{"compound": "Al2SiTe", "space_group": "I-42d", "system": "+1.5% shear strain between [001] and [100]", "method": "r²SCAN", "ΔE vs. the undeformed cell [meV per atom]": 0.769, "shear stress τ [GPa]": 0.622}
{"compound": "TaNbNi", "space_group": "Cmmm", "method": "rVV10", "near-Fermi-level density of states (DOS, window half-width ≈ 0.4 eV) [states/eV per atom]": 0.948}
{"compound": "silver aluminum sulfide AgAlS2", "space_group": "P3m1", "system": "+0.5% biaxial strain in the (10-10) plane", "method": "PBEsol", "remark": "without LO-TO splitting", "highest phonon wavenumber at q = 0 (without LO–TO splitting) [cm^-1]": 443}
{"compound": "PtRh", "space_group": "Pmmn", "method": "WC", "near-Fermi-level density of states (DOS, window half-width ≈ 0.2 eV) [states/eV per atom]": 1.689}